Computed values

PBE gives an atomically thin sheet of FeSe (space group P4/nmm, No. 129) (2L) (remark: doubtful) a near-Fermi-level density of states (DOS, window half-width ≈ 0.2 eV) of 0.740 states/eV per atom.
PBE+D3(BJ) predicts that a sheet of ScNbSe4 (space group P2/m) (1 layer) has a near-Fermi-level density of states (DOS, window half-width ≈ 0.2 eV) of 0.149 states/eV per atom.
rVV10 gives an atomically thin sheet of 1T-TaS2 (2L) a near-Fermi-level density of states (DOS, window half-width ≈ 0.2 eV) of 0.555 states/eV per atom.
PBEsol predicts that the (001) surface of MgAl4 (space group C2/m) (12.5 Å film) has a near-Fermi-level density of states (DOS, window half-width ≈ 0.2 eV) of 0.407 states/eV per atom.